Simulation summary

| Compound | Space group | Case | Theory | Result |
|---|---|---|---|---|
| Lu2RaSe2Br4 | No. 11 | - | r²SCAN+rVV10 | formation energy per atom -2.14 eV/atom |
| Mn7Li17SeO25 | No. 8 | - | r²SCAN+U | volume per atom 8.3 Å3/atom |
| EuN3F | No. 129 | - | r2SCAN | formation energy per atom -1.35 eV/atom |
| FeTeSe | Pmn21 | - | r2SCAN | magnetization M 0.00 Bohr magnetons per atom |
| PH3S | No. 14 | - | r²SCAN+D4 | volume per atom 14.6 Å3/atom |
| Be2YF7 | No. 12 | - | r2SCAN | volume per atom 20.1 Å3/atom |
| SnIrZr | No. 216 | - | r2SCAN | crystallographic density Dx 10.37 g/cm3; E_coh 6.18 eV/atom; electronic density of states at the Fermi level N(EF) 1.59 per eV per atom |
| NbPtSe2 | No. 194 | - | r2SCAN | crystallographic density Dx 9.29 g/cm3; formation energy with respect to competing phases 313 meV per atom; E_coh 4.83 eV/atom; electronic density of states at the Fermi level N(EF) 0.39 per eV per atom |
| CuPt2Mg | No. 123 | - | PBE | formation energy per atom -0.54 eV/atom |
| Hf4V2O11 | C2/m | - | PBE | theoretical Eg (direct) 0.16 eV |
| half-Heusler NiErSb | - | - | r²SCAN+rVV10 | energy released on N2 uptake 3.55 eV per molecule |
| SmCrC2 | Amm2 | - | r2SCAN | formation energy per atom -0.23 eV/atom |
| Be2Co3Si | No. 227 | - | r2SCAN | volume per atom 9.9 Å3/atom |
| sodium yttrium sulfide | No. 166 | start: r²SCAN | G0W0@r²SCAN | minimum direct gap from r²SCAN-based G₀W₀ 4.88 eV; offset of the smallest direct gap above the band gap in G0W0 starting from r2SCAN 0.90 eV |
| HgTe | Pm-3m | - | r²SCAN+D4 | magnetization M 0.00 Bohr magnetons per atom |
| Ta3Ac2K3O12 | No. 146 | - | HSE06 | magnetization M 0.00 Bohr magnetons per atom |
| ScY2H3Te3 | No. 189 | - | GW (G0W0@r²SCAN) | theoretical energy band gap 2.16 eV |
| OsNi2W2Si | No. 63 | - | r2SCAN | volume per atom 12.9 Å3/atom |
| CaB2C | No. 166 | - | r2SCAN | volume per atom 11.8 Å3/atom |
| Rb3LuCl6 | P21/c | - | r²SCAN+rVV10 | theoretical Eg (direct) 6.03 eV |
| InIr3S6 | Pc | start: r²SCAN | G0W0@r²SCAN | minimum direct gap from r²SCAN-based G₀W₀ 1.58 eV; offset of the smallest direct gap above the band gap in G0W0 starting from r2SCAN 0.06 eV |
| ThUN2 | R-3m | - | PBE | magnetization M 0.00 Bohr magnetons per atom |
| Ti2Fe2Li4O9 | No. 65 | - | r²SCAN+U | formation energy per atom -2.48 eV/atom |
| Ba5Sr | P63/mmc | - | r2SCAN | volume per atom 64.8 Å3/atom |